1. Mg2Sc2Zr, (001) film, about 11 Å thick (on the ordered crystal's own axes), with Ag for the outermost Mg: HSE06 computed VBM–CBM gap 0.00 eV
2. TiTaNbRu$_{3}$ in P4mm, (110) face, 4.3 Å thick: HSE03 computed VBM–CBM gap 0.00 eV
3. Ti$_{5}$Ru in P6$_{3}$/mmc: r²SCAN+SOC computed VBM–CBM gap 0.00 eV
4. Co$_{4}$PtNi in P6/mmm, (11-20) face, 8.0 Å thick: HSE06 computed VBM–CBM gap 0.00 eV
5. CaPtGeSi$_{2}$ in I4mm, (100) face, 10.7 Å thick: HSE06 computed VBM–CBM gap 0.00 eV
6. Cs2ThH2S4 in P-1: HSE06 computed VBM–CBM gap 3.62 eV
7. pyroxene-type BiGaO$_{3}$, (001) face, 9.9 Å thick: HISS computed VBM–CBM gap 3.40 eV
8. MgZr$_{3}$Ir$_{2}$NiGa$_{2}$ in Amm2: PBEsol+DMFT computed VBM–CBM gap 0.00 eV